{"formula": "ZrNBr", "sg": "R-3m", "xc": "r2SCAN+rVV10", "formation energy [eV/atom]": -1.94}
{"formula": "rock-salt indium monotelluride", "xc": "DFT-r2SCAN", "resistivity at 300 K [μΩ cm]": 24.7}
{"formula": "cubic ordered K0.25Na0.75H", "sg": "Pm-3m", "xc": "HSE06+D3", "formation energy [eV/atom]": -0.25}
{"formula": "rhombohedral YZnPO", "sg": "R-3m", "xc": "DFT-r2SCAN", "magnetic moment [μB/atom]": 0.00}
{"formula": "L12 NaPb3", "xc": "DFT-PBEsol", "rise of pressure for each kelvin at fixed volume and 300 K by PBEsol [MPa/K]": 2.72, "adiabatic warming under pressure at 300 K by PBEsol [K/GPa]": 14.6}
{"formula": "KCo2Se2Br2", "sg": "Immm", "xc": "r2SCAN+rVV10", "formation energy [eV/atom]": -0.73}
{"formula": "orthorhombic Li5BiSe4", "sg": "Immm", "xc": "G0W0 with spin-orbit coupling", "computed band gap [eV]": 2.00}
{"formula": "tetragonal LiScF4 (lithium scandium tetrafluoride)", "sg": "I41/a", "xc": "r2SCAN, of the electrons alone, at long wavelengths", "refractive index": 1.561, "birefringence": 0.031}